Simulation summary

At the DFT-PBE level, Na4 O5 Te1 in P-1, No. 2 shows a formation energy of -1.51 eV per atom. According to DFT (r2SCAN), Mg2 Pa1 in R-3m, No. 166 has a formation energy of 0.25 eV per atom. At the r2SCAN+rVV10 level, Ba2NbTe4 in P21/m shows a formation energy of -1.28 eV per atom. According to r2SCAN+rVV10, B3 F1 O4 in Pc, No. 7 has a formation energy of -2.60 eV per atom. At the DFT (r2SCAN) level, Mn4FeGe in C2/m shows a formation energy of -0.08 eV per atom. Experiment gives SrHfO3 (monoclinic) a formation enthalpy of -1827 kJ/mol. According to DFT (r2SCAN), cubic strontium hafnium oxide has a formation energy of -3.61 eV per atom. In experiments on Ge3N4 (phase not stated), the formation enthalpy is -15.7 kcal/mol (298 K). At the DFT (r2SCAN) level, germanium(IV) nitride in P6_3/mmc, No. 194 shows a formation energy of 0.14 eV per atom. At the DFT (r2SCAN) level, Be2 N3 Nb1 in Pbcn, No. 60 shows a formation energy of -1.12 eV per atom. According to DFT (r2SCAN), Fe3 Ta4 in P6/mmm, No. 191 has a formation energy of -0.07 eV per atom. At the DFT (r2SCAN) level, InAl3As4 in Pmn21 shows a formation energy of -0.56 eV per atom. Experimentally, DyI3 (R-3) has a formation enthalpy of -144.5 kcal/mol, or -1.567 eV/atom (298 K). At the rev-vdW-DF2 level, BiI3-type dysprosium(III) iodide shows a formation energy of -1.41 eV per atom. At the r2SCAN+rVV10 level, Au1 Bi2 Rb5 in R-3m, No. 166 shows a formation energy of -0.50 eV per atom. At the DFT (r2SCAN) level, O8 V2 W1 in Cm, No. 8 shows a formation energy of -2.35 eV per atom. According to DFT (r2SCAN), O6 Pb1 Te1 Zn1 in P312, No. 149 has a formation energy of -1.07 eV per atom. At the r2SCAN+D4 level, Cd1 H4 O4 Zn1 in P2_1, No. 4 shows a formation energy of -1.22 eV per atom. According to DFT (r2SCAN), CaIrO4 in P2/c has a formation energy of -1.63 eV per atom.